Calculated properties

HfZr3O2 [C2/m]
functional: SevenNet-0 (machine-learned potential)
remark: doubtful: it relaxed to a cell whose proportions differ from the given one's by over 8%
Voigt–Reuss–Hill shear modulus: 47.47 GPa
E_Hill: 126.7 GPa
frequency of the highest optical mode at Γ in the computed cell: 381.3 cm-1
ΔE_mix vs. Pnnm Zr2O and Pnnm Hf2O: -2.933 meV/atom
Poisson's ratio ν_H in the Hill approximation: 0.334
speed of sound (longitudinal, polycrystalline): 4.807 km s⁻¹

BaSr2H3O3Br3 [R3]
functional: MACE-MPA-0 (machine-learned potential)
Voigt–Reuss–Hill shear modulus: 9.71 GPa
E_Hill: 26.34 GPa
frequency of the highest optical mode at Γ in the computed cell: 3586 cm-1
ΔE_mix vs. P3m1 SrHOBr and P3m1 BaHOBr: -2.986 meV/atom
Poisson's ratio ν_H in the Hill approximation: 0.357
speed of sound (longitudinal, polycrystalline): 3.338 km s⁻¹

cubic VC
functional: PET-OMAD-S (machine-learned potential)
Voigt–Reuss–Hill shear modulus: 177.5 GPa
E_Hill: 440.5 GPa
C11: 587.2 GPa
C12: 131.7 GPa
C44: 150.1 GPa
frequency of the highest optical mode at Γ in the computed cell: 641.8 cm-1
measured: shear modulus = 163 GPa (polycrystal, 298 K), Young's modulus = 420 GPa

In2Al2GaSb4As [Imm2]
functional: DFT (PBEsol)
Voigt–Reuss–Hill shear modulus: 26.37 GPa
E_Hill: 67.38 GPa
Poisson's ratio ν_H in the Hill approximation: 0.278
Vickers hardness (empirical model): 3.981 GPa
speed of sound (longitudinal, polycrystalline): 4.102 km s⁻¹
shear sound speed (polycrystalline): 2.275 km s⁻¹

Rb3ClBr2 [P-3m1]
functional: MACE-MPA-0 (machine-learned potential)
Voigt–Reuss–Hill shear modulus: 6.67 GPa
E_Hill: 16.99 GPa
C11: 21.08 GPa
C12: 7.21 GPa
C13: 9.58 GPa
C33: 17.57 GPa

YPdP [P63/mmc]
functional: PET-OMat-S (machine-learned potential)
Voigt–Reuss–Hill shear modulus: 46.05 GPa
E_Hill: 121.7 GPa
C11: 203.4 GPa
C12: 114.2 GPa
C13: 70.53 GPa
C33: 139.6 GPa

TbSCl [P4/nmm]
functional: SevenNet-0 (machine-learned potential)
Voigt–Reuss–Hill shear modulus: 30.62 GPa
E_Hill: 81.27 GPa
C11: 104.2 GPa
C12: 53.73 GPa
C13: 60.23 GPa
C33: 168.1 GPa

Li3SbS3Te [R3m]
functional: SevenNet-0 (machine-learned potential)
Voigt–Reuss–Hill shear modulus: 4.18 GPa
E_Hill: 10.94 GPa
C11: 14.90 GPa
C12: 5.81 GPa
C13: 7.66 GPa
C33: 13.90 GPa

BaPb3Te4 [Cmmm]
functional: PET-OMAD-S (machine-learned potential)
Voigt–Reuss–Hill shear modulus: 19.33 GPa
E_Hill: 48.70 GPa
Poisson's ratio ν_H in the Hill approximation: 0.260
speed of sound (longitudinal, polycrystalline): 2.840 km s⁻¹
shear sound speed (polycrystalline): 1.618 km s⁻¹
θ_D from the mean sound velocity: 162.6 K

Lu2O2S [P63/mmc]
functional: PET-OMat-S+D3(BJ) (machine-learned potential)
Voigt–Reuss–Hill shear modulus: 72.87 GPa
E_Hill: 185.9 GPa
C11: 231.2 GPa
C12: 108.7 GPa
C13: 81.93 GPa
C33: 237.9 GPa

ScHf3Zr2 [P-62m]
functional: PET-OMat-S (machine-learned potential)
Voigt–Reuss–Hill shear modulus: 55.59 GPa
E_Hill: 139.4 GPa
C11: 169.7 GPa
C12: 49.00 GPa
C13: 56.00 GPa
C33: 188.5 GPa

MgAg2GeS4 [I-4]
functional: PET-MAD-S 1.6 (machine-learned potential)
Voigt–Reuss–Hill shear modulus: 15.01 GPa
E_Hill: 41.24 GPa
C11: 68.27 GPa
C12: 49.21 GPa
C13: 48.14 GPa
C33: 64.17 GPa

YGaF6 [R-3]
functional: PET-MAD-S 1.6 (machine-learned potential)
Voigt–Reuss–Hill shear modulus: 23.42 GPa
E_Hill: 46.70 GPa
C11: 41.90 GPa
C12: -19.54 GPa
C13: 17.64 GPa
C33: 70.80 GPa

ScNi2Si2 [Fmmm]
functional: PET-OMAD-S (machine-learned potential)
Voigt–Reuss–Hill shear modulus: 56.20 GPa
E_Hill: 149.6 GPa
Poisson's ratio ν_H in the Hill approximation: 0.331
speed of sound (longitudinal, polycrystalline): 6.444 km s⁻¹
shear sound speed (polycrystalline): 3.240 km s⁻¹
θ_D from the mean sound velocity: 453.7 K

V3CoIr2 [C2/m]
functional: MACE-MPA-0 (machine-learned potential)
Voigt–Reuss–Hill shear modulus: 97.42 GPa
E_Hill: 257.8 GPa
frequency of the highest optical mode at Γ in the computed cell: 238.2 cm-1
Poisson's ratio ν_H in the Hill approximation: 0.323
speed of sound (longitudinal, polycrystalline): 5.449 km s⁻¹
shear sound speed (polycrystalline): 2.787 km s⁻¹

Cs3RbS2 [P-4m2]
functional: PET-OMat-S (machine-learned potential)
Voigt–Reuss–Hill shear modulus: 5.65 GPa
E_Hill: 14.92 GPa
C11: 22.22 GPa
C12: 11.78 GPa
C13: 7.26 GPa
C33: 26.71 GPa

MgCd3Hg2S6 [P3m1]
functional: PET-OMAD-S (machine-learned potential)
Voigt–Reuss–Hill shear modulus: 15.31 GPa
E_Hill: 42.28 GPa
C11: 80.82 GPa
C12: 52.71 GPa
C13: 43.37 GPa
C33: 90.19 GPa

Ca2MgS3 [P-3m1]
functional: PET-OMAD-S (machine-learned potential)
Voigt–Reuss–Hill shear modulus: 40.74 GPa
E_Hill: 100.8 GPa
C11: 114.6 GPa
C12: 36.81 GPa
C13: 39.69 GPa
C33: 113.8 GPa

CsRbCdZn2O4 [Cm]
functional: MACE-MPA-0+D3(BJ) (machine-learned potential)
Voigt–Reuss–Hill shear modulus: 12.09 GPa
E_Hill: 33.44 GPa
frequency of the highest optical mode at Γ in the computed cell: 450.6 cm-1
Poisson's ratio ν_H in the Hill approximation: 0.383
speed of sound (longitudinal, polycrystalline): 3.342 km s⁻¹
shear sound speed (polycrystalline): 1.454 km s⁻¹

CoCu2In [P4/mmm]
functional: MACE-MPA-0 (machine-learned potential)
Voigt–Reuss–Hill shear modulus: 46.55 GPa
E_Hill: 123.6 GPa
C11: 144.7 GPa
C12: 118.9 GPa
C13: 93.19 GPa
C33: 177.9 GPa

Li2MgBr2Cl2 [Cmmm]
functional: DFT (PBEsol)
Voigt–Reuss–Hill shear modulus: 13.66 GPa
E_Hill: 34.73 GPa
frequency of the highest optical mode at Γ in the computed cell: 352.9 cm-1
ΔE_mix vs. Cmmm Li2MgBr4 and Cmmm Li2MgCl4: 9.177 meV/atom
Poisson's ratio ν_H in the Hill approximation: 0.271
speed of sound (longitudinal, polycrystalline): 3.774 km s⁻¹

BeHg3SeTe3 [R3m]
functional: PET-OMat-S (machine-learned potential)
Voigt–Reuss–Hill shear modulus: 14.64 GPa
E_Hill: 39.04 GPa
C11: 58.11 GPa
C12: 27.03 GPa
C13: 26.98 GPa
C33: 74.45 GPa

LaY3O8 [Cm]
functional: MACE-MPA-0 (machine-learned potential)
Voigt–Reuss–Hill shear modulus: 50.75 GPa
E_Hill: 132.4 GPa
frequency of the highest optical mode at Γ in the computed cell: 770.2 cm-1
ΔE_mix vs. Amm2 LaO2 and Amm2 YO2: 1.073 meV/atom
Poisson's ratio ν_H in the Hill approximation: 0.305
speed of sound (longitudinal, polycrystalline): 5.820 km s⁻¹

PbMnF6 [R-3m]
functional: DFT (PBEsol)
Voigt–Reuss–Hill shear modulus: 19.75 GPa
E_Hill: 53.85 GPa
C11: 80.89 GPa
C12: 55.81 GPa
C13: 46.40 GPa
C33: 143.4 GPa

Na2Li2HfO4 [C2/m]
functional: PET-OMat-S (machine-learned potential)
Voigt–Reuss–Hill shear modulus: 50.07 GPa
E_Hill: 121.9 GPa
Poisson's ratio ν_H in the Hill approximation: 0.218
speed of sound (longitudinal, polycrystalline): 5.511 km s⁻¹
shear sound speed (polycrystalline): 3.311 km s⁻¹
θ_D from the mean sound velocity: 473.4 K

Sc2SeS [R-3m]
functional: PET-OMat-S (machine-learned potential)
Voigt–Reuss–Hill shear modulus: 42.93 GPa
E_Hill: 110.5 GPa
E − E(R3m): 6.27 meV/atom
Poisson's ratio ν_H in the Hill approximation: 0.287
speed of sound (longitudinal, polycrystalline): 5.755 km s⁻¹
shear sound speed (polycrystalline): 3.145 km s⁻¹

Cd2Hg2STe3 [Pmm2]
functional: PET-OMAD-S (machine-learned potential)
Voigt–Reuss–Hill shear modulus: 13.05 GPa
E_Hill: 35.61 GPa
Poisson's ratio ν_H in the Hill approximation: 0.365
speed of sound (longitudinal, polycrystalline): 3.006 km s⁻¹
shear sound speed (polycrystalline): 1.387 km s⁻¹
θ_D from the mean sound velocity: 146.8 K

InAl3N2P2 [P3m1]
functional: PET-OMat-S (machine-learned potential)
Voigt–Reuss–Hill shear modulus: 45.63 GPa
E_Hill: 118.1 GPa
C11: 140.0 GPa
C12: 52.74 GPa
C13: 68.71 GPa
C33: 231.0 GPa

As4O2Se3S [P1]
functional: rVV10
Voigt–Reuss–Hill shear modulus: 13.79 GPa
E_Hill: 33.94 GPa
frequency of the highest optical mode at Γ in the computed cell: 658.9 cm-1
Poisson's ratio ν_H in the Hill approximation: 0.230

CdAsP [P3m1]
functional: r2SCAN meta-GGA
Voigt–Reuss–Hill shear modulus: 19.87 GPa
E_Hill: 53.17 GPa
Poisson's ratio ν_H in the Hill approximation: 0.338
speed of sound (longitudinal, polycrystalline): 3.703 km s⁻¹
shear sound speed (polycrystalline): 1.831 km s⁻¹
θ_D from the mean sound velocity: 224.0 K

SrCdH2O2F2 [Pm]
functional: DFT (PBEsol)
Voigt–Reuss–Hill shear modulus: 21.37 GPa
E_Hill: 58.08 GPa
Poisson's ratio ν_H in the Hill approximation: 0.359
speed of sound (longitudinal, polycrystalline): 4.680 km s⁻¹
shear sound speed (polycrystalline): 2.196 km s⁻¹

K3CuAg2C6 [C2/m]
functional: PET-MAD-S 1.6+D3(BJ) (machine-learned potential)
Voigt–Reuss–Hill shear modulus: 16.46 GPa
E_Hill: 42.54 GPa
frequency of the highest optical mode at Γ in the computed cell: 2002 cm-1
ΔE_mix vs. P4/mmm KCuC2 and P4/mmm KAgC2: 1.877 meV/atom
Poisson's ratio ν_H in the Hill approximation: 0.292
speed of sound (longitudinal, polycrystalline): 4.432 km s⁻¹